First-principles data

We ran r2SCAN molecular dynamics on the recoil ejection of GaF from the surface of rearranged form of fluorinated β-Ga2O3(010), with terminal F and bridging F (Ga at z_top − 1.57 Å (z_top = highest atom), GaF kicked as one unit along the outward normal with its shared ligands, bonded to the surface via 2 Ga-O, 3 Ga-F and 1 F-Ga, A = 1.37 nm², T = 0 K) (remark: not checked against measurements) and found that its estimated outward kinetic energy of the ejected GaF4 after a recoil of 14.49 eV is 0.12 eV and its estimated outward kinetic energy of the ejected GaF4 after a recoil of 15.29 eV is 0.76 eV.